Simulation summary

ordered AlSe<sub>0.5</sub>S<sub>0.5</sub>, free-standing 2D crystal by PBE (remark: doubtful) => electron affinity (EA) 4.00 eV
PbCd2S3 [Imm2], (100) surface, 4.2 Å film by HSE06@PBE => electron affinity (EA) 2.78 eV
MgCd<sub>2</sub>Se<sub>3</sub> (magnesium cadmium selenide) [P6<sub>3</sub>mc], (10-10) slab, t<sub>film</sub> = 11.3 Å by PBE => electron affinity (EA) 4.37 eV
SnGe<sub>2</sub> (tin germanide) [P3m1], (11-20) slab, d<sub>slab</sub> = 4.2 Å, hydrogen termination by PBE => electron affinity (EA) 3.27 eV
GeBiSbTe4, sheet by HSEsol (remark: doubtful) => electron affinity (EA) 4.16 eV
CaZn<sub>2</sub>Sb<sub>2</sub> (calcium zinc antimonide) [P-3m1], (11-20) slab, t<sub>film</sub> = 4.4 Å by PBEsol => electron affinity (EA) 3.35 eV
CsF<sub>2</sub>N<sub>2</sub>Re [C2/c], (001) slab, t<sub>film</sub> = 12.2 Å by PBE => electron affinity (EA) 3.44 eV
ordered In<sub>0.5</sub>Ga<sub>0.5</sub>S [R3m], free-standing 2D crystal, 3 monolayers by PBE+D3(BJ) (remark: doubtful) => electron affinity (EA) 5.11 eV
monoclinic germanium phosphide, free-standing 2D crystal, 1-layer by rev-vdW-DF2 => electron affinity (EA) 4.20 eV
PbAs2Se2Te2 [R-3m], sheet, 2 layers by LDA => electron affinity (EA) 4.85 eV
N<sub>3</sub>NaSi<sub>2</sub> [Cmc2<sub>1</sub>], (110) slab, t<sub>film</sub> = 4.8 Å by LDA => electron affinity (EA) 1.71 eV
Al4GeO8 [C2/m], (001) surface, 7.6 Å film by PBEsol => electron affinity (EA) 4.79 eV
layered lithium niobite, (11-20) slab, t<sub>film</sub> = 7.3 Å by PBEsol => electron affinity (EA) 2.72 eV
InGaAsSb [R3m], (11-20) surface, 8.5 Å film by r²SCAN => electron affinity (EA) 3.90 eV
CdPbSSe [P6<sub>3</sub>mc], (10-10) slab, t<sub>film</sub> = 10.7 Å by r²SCAN => electron affinity (EA) 3.70 eV
ferroelectric LiTaO3 [R3c], (11-20) surface, 5.1 Å film by PBE0@PBE => electron affinity (EA) 1.51 eV